## a-InGaZnO (In:Ga:Zn = 10:1:1), O atom (bonded to 3 In; 3.55 Å from the defect) at interstitial H (charge +1; as a hydroxyl; nearest metals Zn at 2.5 Å, In at 2.8 Å, In at 2.9 Å, In at 3.0 Å and In at 3.0 Å)
r²SCAN results
remark: such values missed their lab check; a learned potential made the glass; the structure isn't a minimum in HSE06; includes a lasting rearrangement of the glass
nuclear quadrupole coupling constant C_Q of ¹⁷O: 3.55 MHz
ηQ: 0.75

## wurtzite GaN [P63mc], Mg on Ga's site next to Mn on Ga's site, in its lowest form at each charge
HSE06 results
remark: not checked against measurements
P_min (q = 0), lowest principal value of the elastic dipole tensor Pij (P > 0 for expansion): -0.8 eV
median of the three elastic dipole tensor eigenvalues for the defect with charge 0 (positive when the crystal tends to expand): 1.5 eV
largest eigenvalue of the defect force-dipole tensor at charge 0 (positive when the defect expands the lattice): 7.2 eV

## protolytic elimination of C2H6 from Ga(C2H5)3 + CH3CH2OH to form Ga(CH3CH2O)(C2H5)2 in the gas phase
PBE0-D3(BJ)//ωB97X-D3(BJ) results
remark: the same calculation in ωB97M-V missed its lab check on activation energies
enthalpic barrier at 298 K from infinitely separated reactants along the singlet reaction path: 20.2 kJ mol⁻¹

## cubic boron arsenide, Mo_B center, 1 × 10²⁰ cm⁻³ neutral defects, each with 1 unpaired spin
r2SCAN + T-matrix and Boltzmann transport results
remark: this method missed its lab check; leaves out scattering by the defect's spin or reorientation; rough, as its electronic state depends on the k-points
mean defect-induced phonon scattering rate at 1.5 THz: 1.1 ns⁻¹
mean defect-induced phonon scattering rate at 2 THz: 5.8 ns⁻¹
mean defect-induced phonon scattering rate at 3 THz: 260 ns⁻¹
mean defect-induced phonon scattering rate at 4 THz: 90 ns⁻¹
mean defect-induced phonon scattering rate at 6 THz: 76 ns⁻¹
mean defect-induced phonon scattering rate at 8 THz: 48 ns⁻¹